Calculated properties

We ran DFT-PBEsol on the band of the Hf-N stretch of N bonded to two C and Hf (mixed with the rock of CH3 bonded to N; 3 modes per cell) at the reacting site after the step O-H* + Hf(NEtMe)4 → O-Hf(NEtMe)3* + HNEtMe on fully passivated Si(100)-2×1 with one OH on each dimer atom along one side of the row and one H on each along the other (simulation cell of 1.2 nm²) (remark: the product may have lower forms) and found that its d_avg of the bonds involved in the stretching mode is 2.036 Å. When the band of the antisymmetric Al-O stretch of OH bonded to three Al (mixed with the skeletal bend at OH bonded to three Al; bend of OH bonded to Al; 7 modes per cell) on hydroxylated α-Al2O3(0001), with 5.1 terminal OH and 5.1 bridging OH per nm² (1.4 nm² cell) is calculated with DFT-PBEsol, the d_avg of the bonds involved in the stretching mode is 1.855 Å. When the band of the O-H stretch of weakly hydrogen-bonded OH bonded to Si (2 modes per cell) at the reacting site before the step O-H* + Mo(NtBu)2(NMe2)2 → O-Mo(NtBu)2(NMe2)* + HNMe2 on SiO2(101) (α-cristobalite, 4.9 single silanols/nm²) (simulation cell of 1.6 nm²) is calculated with DFT-PBEsol, the d_avg of the bonds involved in the stretching mode is 0.985 Å. When the band of the symmetric N-H stretch of hydrogen-bonded NH2 bonded to N (one mode per cell) at the reacting site after the step N-MoF5* + N2H4 → N-MoF4(NHNH2)* + HF (earlier: MoF6 binds at N-H and loses F as HF; one surface proton had also moved) on β-phase Si3N4 (0001) surface with areal densities of 6.0 NH2/nm² and 6.0 NH/nm² (simulation cell of 1.5 nm²) is calculated with r2SCAN+rVV10 (remark: the product may have lower forms), the d_avg of the bonds involved in the stretching mode is 1.017 Å, the bond-parallel Cartesian force constant k∥ between the two bonded atoms is 39.5 eV/Å² and the hydrogen-to-fluorine distance in the hydrogen bond is 1.93 Å.